DFT results

We ran rev-vdW-DF2 on the elementary step N2* → 2N* on Mo(110) with a Si precoverage of 16.9 × 10¹⁴ atoms/cm² (lateral cell area: 1.12 nm²) (remark: not checked against measurements) and found that its ΔE_rxn (species adsorbed separately) is -1.54 eV.
When CH2NH* → CHNH* + H* on the Si-terminated tetragonal WSi2(112) surface is calculated with rev-vdW-DF2 (remark: not checked against measurements), the ΔE_rxn (species adsorbed separately) is 0.22 eV.
When the reaction C2H5* → CH3* + CH2* on Cu(111) is calculated with r2SCAN+rVV10//rev-vdW-DF2 (remark: not checked against measurements), the ΔE_rxn (species adsorbed separately) is 0.80 eV.
We ran optB88-vdW//rev-vdW-DF2 on RhH(PF3)4* dissociation into RhH(PF3)3* and PF3* on P-precovered Rh(111) (5.1 P/nm²) (lateral cell area: 1.57 nm²) (remark: this method puts whole depositions too far uphill; the surface itself rearranges) and found that its ΔE_rxn (species adsorbed separately) is -1.51 eV.
When the reaction Si-CH3 + HF → Si-F + CH4 of one molecule with one Si-CH3 bond in organosilicate glass (SiCOH) with one methyl group to three Si (modelled as Si30C10O55H30) (at one 1.84 Å bond picked as typical, with the attacked Si bonded to 3 O and 1 C, and the leaving C to 3 H and 1 Si at angles of 111°, 111° and 111° to the bond) is calculated with r2SCAN+rVV10 (remark: this method missed its lab check on reaction energies; the glass is a bond-switching model), the ΔE_rxn (vs. free molecule + empty glass, by-product removed to the gas phase, negative = favourable) is -1.51 eV.
We ran optB88-vdW//rev-vdW-DF2 on N atom transfer from adsorbed CCN to the Al-terminated Al3Ta(110) surface, leaving C2* (remark: not checked against measurements) and found that its ΔE_rxn (species adsorbed separately) is 0.31 eV.
We ran ωB97M-V//r2SCAN+rVV10 on the etch step (*Cl)2(*O)3AlCl → the surface without it + AlCl3(g) (AlCl3 leaving; once the site has reacted with 3 HCl) on bare alpha-Al2O3(0001) (A = 1.37 nm² per surface cell) (remark: not checked against measurements) and found that its overall reaction energy to the desorbed products is 5.97 eV.
We ran r2SCAN+rVV10 on the reaction triazole → C2H2N3* + H* (by N-H scission, opening one of the surface's Si-O bonds; triazole = 1,2,4-triazole) on methylated amorphous SiO2 (a model of SiOCH), with 2.8 Si-CH3 and 1.4 OH per nm² (1.45 nm² cell) (remark: not checked against measurements; one patch of a glass that a learned potential made; the slab may have a lower form) and found that its E(adsorbed products) − E(separated reactants) is 0.49 eV.
We ran optB88-vdW//rev-vdW-DF2 on the reaction O2* → 2 O* on Ir(111) precovered with 1.2 (MeCp) per nm² (lateral cell area: 1.61 nm²) (remark: not checked against measurements) and found that its ΔE_rxn (species adsorbed separately) is -2.23 eV.
We ran rev-vdW-DF2 on CH3CHCH3(a) → CH3CCH3(a) + H(a) on NiSi(111)-Ni/Si (remark: not checked against measurements) and found that its ΔE_rxn (species adsorbed separately) is 0.39 eV.
We ran rev-vdW-DF2//r2SCAN+rVV10 on the etch step *AlF2 + HCl(g) → *AlF2-Cl + H (on 1 N) (HCl splitting its H-Cl bond) on AlN(0001), with three F for every four top Al atoms (1.00 nm² cell) (remark: not checked against measurements; other bonds change too; the polar slab has an unscreened field; the product isn't quite the equation's) and found that its E(product) − E(separated reactants) is -0.48 eV.
We ran rev-vdW-DF2 on Al(C2H5)Cl2(a) → Al(C2H5)Cl(a) + Cl(a) on IrAl(110)-Al/Ir (remark: this method puts whole depositions too far uphill) and found that its ΔE_rxn (species adsorbed separately) is 0.06 eV.
We ran optB88-vdW//rev-vdW-DF2 on the reaction Ti(C2H5)CpCl2* → Ti(C2H4)CpCl2* + H* on Al-terminated Al3Ti(110) (remark: this method puts whole depositions too far uphill; a bond is so stretched that an adsorbate may be little more than its pieces) and found that its ΔE_rxn (species adsorbed separately) is 0.47 eV.
When the reaction N-H* + SiMe3(NMe2) → N-SiMe3* + HNMe2 (SiMe3(NMe2) = (dimethylamino)trimethylsilane) on a-Si2N2O with NH2, OH and NH surface densities of 1.7, 3.4 and 3.4 nm⁻² (slab cell with a surface area of 1.18 nm²) is calculated with rev-vdW-DF2//r2SCAN+rVV10 (remark: not checked against measurements; its edge-sharing tetrahedra may be unusually reactive; one patch of a glass that a learned potential made; the slab has a lower form), the E(adsorbed products) − E(separated reactants) is -0.69 eV, the reaction energy from the separated reactants to the separated products is -0.38 eV and the energy of desorption of the volatile product is 0.31 eV.
When CCO* dissociation to C2* + O* at the (0001) surface of cobalt is calculated with RPBE//rev-vdW-DF2 (remark: not checked against measurements), the ΔE_rxn (species adsorbed separately) is 0.59 eV.
We ran rev-vdW-DF2 on c-[CCH2CH2CH(O)CHCH2CH2CH]* + O* → c-[CCH(O)CH2CH2CCHCH2CH2]* + OH* on Ru(0001) (remark: not checked against measurements) and found that its ΔE_rxn (species adsorbed separately) is 0.51 eV.